BaB2ZrO6 in R-3 | DFT-r2SCAN | theoretical Eg^dir: 4.875 eV
brookite (TiO2), ε_[001] = +0.8%, uniaxial | M05-2X | theoretical Eg^dir: 7.363 eV [expt.: unstrained TiO2 (brookite, Pbca): band gap = 3.0 eV]
ScNiAs in F-43m, -1.5% (001) biaxial strain, out-of-plane dimension fixed | DFT (LDA) | theoretical Eg^dir: 1.435 eV
Ba3SrNb2O9 in P-3m1, -2.4% biaxial strain parallel to (0001) | M08-SO | theoretical Eg^dir: 7.512 eV
roquesite (CuInS2), -1% biaxial strain parallel to (100) | r²SCAN+D4 | theoretical Eg^dir: 0.387 eV [expt.: unstrained CuInS2 (chalcopyrite, I-42d): band gap = 1.55 eV]
Fr6O2IBr in P-6m2 | DFT-HSE06 | theoretical Eg^dir: 2.403 eV
Mg2HfO4 in C2/m | r²SCAN50 | theoretical Eg^dir: 8.748 eV
zinc-blende CdS in F-43m | rSCAN | theoretical Eg^dir: 1.349 eV [expt.: band gap = 2.42 eV (sphalerite, 298 K)]
CdHgSe2 in Cm, -0.75% biaxial strain parallel to (001) | DFT-HSE06 | theoretical Eg^dir: 0.681 eV
Rb2InBiI6 in R3, pressure: 2 GPa | TASK | theoretical Eg^dir: 1.375 eV
Ba3GeSn2O9 in P-3m1, constrained to the Ba3PbSn2O9 lattice | HSE03 (remark: doubtful) | theoretical Eg^dir: 0.869 eV
CsRbGeBr4 in I4mm, +2% (110) biaxial strain, out-of-plane dimension fixed | HSEsol | theoretical Eg^dir: 1.771 eV
In5AlAs6 in P3m1, ε_[1-100] = -0.75%, uniaxial | DFT-HSE06 | theoretical Eg^dir: 0.669 eV | elastic strain energy: 0.410 meV/atom | tension-positive uniaxial stress: -0.636 GPa
ScTaN2O in Pmc21, constrained to the YTaN2O lattice | DFT (LDA) | theoretical Eg^dir: 1.677 eV
ZnAl4Sb4S in R3m | DFT-r2SCAN | theoretical Eg^dir: 0.724 eV
CsAuS in Cmcm | DD-RSH-CAM | theoretical Eg^dir: 3.814 eV